With Meep, on r2SCAN+rVV10, we obtain for Y₅Hg₂Te₂ in No. 64 a wire grid polarizer contrast ratio at 193 nm of 20.4 dB and a WGP transmission T (λ = 193 nm) of 28 %.
With vdW-DF-cx, we obtain for In₂TeS in No. 156 a volumetric mass density of 4.44 g/cm3 and an E_hull (compound itself excluded from the hull) of 168 meV atom⁻¹.
With Meep, on r2SCAN with the gap of HSE06, we obtain for MgZn3O4 in Cm a metalens zone efficiency at 633 nm of 20.1 %.
With MPB, on r2SCAN with the gap of HSE06, we obtain for Zn₄SeS₃ in No. 160 a minimum waveguide pitch (two guides, λ = 532 nm) of 638 nm.
With HSEsol, we obtain for Ag₂InGaTe₄ in No. 82 a formation enthalpy of -0.4 eV/atom.
With r2SCAN meta-GGA, we obtain for SrCa₂Mg in No. 99 a volumetric mass density of 1.98 g/cm3, an E_hull (compound itself excluded from the hull) of 32 meV atom⁻¹, a cohesive energy Ec of 1.94 eV/atom and a density of states at the Fermi level of 1.05 per eV per atom.
With HSEsol, of the electrons alone, at long wavelengths, we obtain for CsYHgSe₃ in No. 63 an optical anisotropy Δn of 0.399 and an index of refraction (n) of 2.337.
With r2SCAN+rVV10, we obtain for Zn₂TeS in No. 8 a formation enthalpy of -0.7 eV/atom.
With r2SCAN meta-GGA, we obtain for AuGaTeS in Cc (temperature: 600, carriers: electrons, doping: 19) an n-type power factor anisotropy at 600 K (AMSET, best-axis peak over worst-axis value at the same doping) of 2.9, a peak n-type ZT at 600 K with an assumed lattice thermal conductivity of 0.58, a deformation potential Ξ of the conduction band of 1.1 eV and an ε∞ used in AMSET of 8.6.
Calculations on CeZnGe in No. 194 with r2SCAN meta-GGA (remark: the magnetic order is undecided) yield a magnetic moment per atom of 0.0 Bohr magnetons per atom.
Calculations on a P₂TeSe₂(401) slab in No. 12 with r2SCAN+rVV10 yield a surface energy γ of 0.2 J/m².
Calculations on Bi3ScS6 in P21/m with r2SCAN+rVV10 yield a B0 of 48 GPa.
With r2SCAN+U, we obtain for CaNiP₂O₇ in No. 2 an elastic shear modulus of 48 GPa and a Young's modulus of elasticity of 122 GPa.
Calculations on Cu₂Al₂Se₃S in No. 5 with r2SCAN+rVV10 yield a magnetic moment per atom of 0.0 Bohr magnetons per atom.
Calculations on CrNi₉Al₂ in No. 123 with r2SCAN meta-GGA yield an elastic shear modulus of 103 GPa and a Young's modulus of elasticity of 263 GPa.
With r2SCAN meta-GGA, we obtain for the (211) surface of tolovkite (IrSbS) in P213 (remark: may be polar) a surface energy γ of 1.6 J/m².
With r2SCAN meta-GGA, we obtain for Pt₅GaP in No. 123 an rms Fermi velocity of 6.01 10⁵ m/s, a plasma frequency for light polarized along a of 2.79 eV, a b-axis plasma frequency of 2.79 eV and an unscreened plasma frequency along c of 3.26 eV.
Calculations on monoclinic distrontium silicate with DD-RSH-CAM with spin-orbit coupling yield a theoretical band gap of 8.3 eV.
With r2SCAN meta-GGA, we obtain for Sr₅Ti₅O₁₃ in No. 2 an elastic shear modulus of 78 GPa and a Young's modulus of elasticity of 198 GPa.
Calculations on a TcCoGe₄(102) slab in No. 140 (spin polarisation off) with r2SCAN meta-GGA yield a surface energy γ of 0.9 J/m².
With HSE06 hybrid DFT, we obtain for CuAu-I ordered InGaAs2 in P-4m2 a HSE06 minimum same-k energy spacing from the lowest conduction band to the next near the conduction band minimum (up to 5 eV) of 1.41 eV.
Calculations on sodium metagermanate in No. 36 with r2SCAN meta-GGA yield a volumetric mass density of 3.36 g/cm3, an E_hull (compound itself excluded from the hull) of -60 meV atom⁻¹ and a cohesive energy Ec of 4.37 eV/atom. In the lab, it shows a density of 3.31 g/cm³ (orthorhombic).
Calculations on YZnSn in No. 194 (wavelength: 633, thickness: 10) with r2SCAN+rVV10, from the optical spectrum yield an intraband plasma frequency of 2.30 eV.
With r2SCAN meta-GGA, we obtain for Li₃RhH₄ in No. 63 an elastic shear modulus of 26 GPa and a Young's modulus of elasticity of 65 GPa.